First-principles data

r2SCAN + Landauer transport gives the Σ11 (113)[1-10] symmetric tilt grain boundary in bcc Nb (remark: this method missed its lab check) a RA product of 0.605 fΩ m², a mean electron reflectance of 53.5 % and a Landauer G/A of 0.8853 ×10¹⁵ S/m².
PBEsol + Landauer transport gives the fcc copper (111) junction with a 11-atomic-plane Ta-terminated rock-salt TaN(111) liner (listed from the bottom up, matched at 13:9:13 surface cells, strained by up to 1.5%, each crystal's close-packed rows turned from the last one's by 14° then 14°, the two leads aligned) (remark: the same calculation in r2SCAN missed its lab check on sharp joins of pure metals; an idealized interface; a lower structure may exist) a RA product of 2.88 fΩ m², a mean electron reflectance of 76.2 % and a Landauer G/A of 0.2642 ×10¹⁵ S/m².
LAK + Landauer transport gives the CsCl-type IrAl(110) / about 10 Å of melt-quenched TaN / CsCl-type IrAl(110) junction (the lowest in energy of 3 small samples, listed from the bottom up, close-packed rows parallel) (remark: the same calculation in r2SCAN missed its lab check on sharp joins of pure metals; a learned potential made the glass) a RA product of 20.8 fΩ m², a mean electron reflectance of 85.4 % and a Landauer G/A of 0.04100 ×10¹⁵ S/m².
PBEsol + Landauer transport gives the Σ41 (443)[1-10] symmetric tilt grain boundary in bcc Mo (remark: the same calculation in r2SCAN missed its lab check) a RA product of 0.859 fΩ m², a mean electron reflectance of 51.7 % and a Landauer G/A of 0.6026 ×10¹⁵ S/m².
LAK + Landauer transport predicts that the (110) twin boundary of NiSi with the MnP structure (remark: the same calculation in r2SCAN missed its lab check on pure metals' clean boundaries) has a RA product of 1.18 fΩ m², a mean electron reflectance of 41.5 % and a Landauer G/A of 0.3505 ×10¹⁵ S/m².
PBEsol + Landauer transport predicts that the Σ17 (223)[1-10] symmetric tilt grain boundary in fluorite NiSi2 (remark: the same calculation in r2SCAN missed its lab check on pure metals' clean boundaries; a lower structure may exist; may depend on the cell's size) has a RA product of 3.09 fΩ m², a mean electron reflectance of 65.2 % and a Landauer G/A of 0.2113 ×10¹⁵ S/m².
LAK + Landauer transport gives the Rh/Rh via interface, fcc (111) on both sides, with 7.1 H atoms/nm² at the interface (listed from the bottom up, close-packed rows parallel, the two leads aligned) (remark: the same calculation in r2SCAN missed its lab check on sharp joins of pure metals; an idealized interface) a RA product of 0.0502 fΩ m², a mean electron reflectance of 10.0 % and a Landauer G/A of 1.994 ×10¹⁵ S/m².
r2SCAN + Landauer transport gives the Σ33 (554)[1-10] symmetric tilt grain boundary in fcc Cu (remark: this method missed its lab check) a RA product of 0.113 fΩ m², a mean electron reflectance of 11.2 % and a Landauer G/A of 0.9906 ×10¹⁵ S/m².
LAK + Landauer transport gives the (113)[1-10] symmetric tilt grain boundary in C11b MoSi2 (remark: the same calculation in r2SCAN missed its lab check on pure metals' clean boundaries; sensitive to the cell, as the crystal has few channels; may not be converged) a RA product of 22.7 fΩ m², a mean electron reflectance of 73.0 % and a Landauer G/A of 0.03217 ×10¹⁵ S/m².
LAK + Landauer transport gives the N-terminated rock-salt TiN(111) / bcc Mo(110) junction (listed from the bottom up, matched at 9:10 surface cells, strained by up to 0.7%, close-packed rows parallel) (remark: the same calculation in r2SCAN missed its lab check on sharp joins of pure metals; an idealized interface) a RA product of 1.38 fΩ m², a mean electron reflectivity (incidence from the lower TiN) of 65.8 %, an average electron reflection coefficient, incident from the top Mo of 59.1 % and a Landauer G/A of 0.4518 ×10¹⁵ S/m².
r2SCAN + Landauer transport predicts that the C49 ZrSi2(001) / 4 atomic planes of hcp Ru(0001) / C49 ZrSi2(001) junction (listed from the bottom up, matched at 4:17:4 surface cells, strained by up to 2.5%, each crystal's close-packed rows turned from the last one's by 10° then 10°) (remark: this method missed its lab check on sharp joins of pure metals; an idealized interface; may not be converged) has a RA product of 5.50 fΩ m², a mean electron reflectance of 66.9 % and a Landauer G/A of 0.1217 ×10¹⁵ S/m².
PBEsol + Landauer transport gives the bcc Mo(110) / 4 atomic planes of fcc Al(111) / bcc Mo(110) junction (listed from the bottom up, strained by up to 2.8%, close-packed rows parallel) (remark: the same calculation in r2SCAN missed its lab check on sharp joins of pure metals; an idealized interface; a layer is distorted or partly rebuilt) a RA product of 1.22 fΩ m², a mean electron reflectance of 59.6 % and a Landauer G/A of 0.4866 ×10¹⁵ S/m².
LAK + Landauer transport predicts that the [1-210] symmetric tilt grain boundary with boundary plane (30-31) in hcp Zr (remark: the same calculation in r2SCAN missed its lab check; a lower structure may exist; may depend on the cell's size) has a RA product of 2.17 fΩ m², a mean electron reflectance of 50.4 % and a Landauer G/A of 0.2325 ×10¹⁵ S/m².
LAK + Landauer transport predicts that the Σ35 (513)[11-2] symmetric tilt grain boundary in fluorite CoSi2 (remark: the same calculation in r2SCAN missed its lab check on pure metals' clean boundaries) has a RA product of 3.03 fΩ m², a mean electron reflectance of 70.7 % and a Landauer G/A of 0.2330 ×10¹⁵ S/m².
PBEsol + Landauer transport gives the Σ19 (532)[-111] symmetric tilt grain boundary in rock-salt TiN (remark: the same calculation in r2SCAN missed its lab check on pure metals' clean boundaries) a RA product of 1.27 fΩ m², a mean electron reflectance of 61.9 % and a Landauer G/A of 0.4883 ×10¹⁵ S/m².
LAK + Landauer transport gives the (20-25) twin boundary in WC-type WC (remark: the same calculation in r2SCAN missed its lab check on pure metals' clean boundaries; a lower structure may exist) a RA product of 18.8 fΩ m², a mean electron reflectance of 79.2 % and a Landauer G/A of 0.04211 ×10¹⁵ S/m².